Computed values

[HSE06] monoclinic ordered Ta0.5Nb0.5PtPd4 [C2/m]: electronic DOS in a window of about ±0.4 eV centered on the Fermi energy = 0.418 states/eV per atom
[r2SCAN] tetragonal RbAlF4 (rubidium tetrafluoroaluminate) [P4/mmm]: lowest zone-center optical phonon frequency (negative if imaginary) = 82.30 cm-1
[HSE06] Sc2TiZn [P4/mmm] (remark: without LO-TO splitting): highest-frequency Γ mode without LO–TO splitting = 235 cm-1
[HSE06+D3(BJ)] rhombohedral PtSnHfSe6 [R3], (0001) plane strained biaxially by +1.2%: calculated minimum direct band gap = 1.580 eV, E_strain = 2.566 meV per atom, mean in-plane stress σ_∥ (positive = tensile) = 1.455 GPa
[PBEsol] orthorhombic AlCuRu [Cmcm]: lowest zone-center optical phonon frequency (negative if imaginary) = -58.80 cm-1
[SevenNet-0 (machine-learned potential)] Sr3Ca5Ru2N8 [P1]: Hill shear modulus = 17.54 GPa, polycrystalline Young's modulus (Hill) = 46.50 GPa, frequency of the highest optical mode at Γ in the computed cell = 612.4 cm-1, Poisson's ratio from the Hill-averaged bulk and shear moduli = 0.326, isotropic aggregate V_P = 4.014 km/s, v_t (polycrystal) = 2.040 km/s
[Stillinger-Weber (force field)] trigonal ordered Cd0.625Hg0.125Zn0.25Te [P3m1]: bulk modulus = 46 GPa
[mBEEF] tetragonal Al3Ga2Ta [P-4m2]: average volume per atom = 16.6 Å3/atom